cubic Laves phase PuIr2 by DFT-r2SCAN → theoretical density 19.31 g/cm³, energy relative to competing phases -116 meV atom⁻¹, cohesive energy of the solid 6.53 eV/atom, total density of states (TDOS) at E_F 1.21 per eV per atom
CoVO3 (C2/m) by r2SCAN+U → theoretical density 4.01 g/cm³, energy relative to competing phases 51 meV atom⁻¹
SrMn2As2 (P-3m1) by r2SCAN+rVV10 → theoretical density 5.04 g/cm³, energy relative to competing phases -124 meV atom⁻¹, cohesive energy of the solid 3.92 eV/atom
Cs2TlBi3 (P63/mmc) by r2SCAN+rVV10 → theoretical density 7.81 g/cm³, energy relative to competing phases -26 meV atom⁻¹, cohesive energy of the solid 2.34 eV/atom, total density of states (TDOS) at E_F 0.32 per eV per atom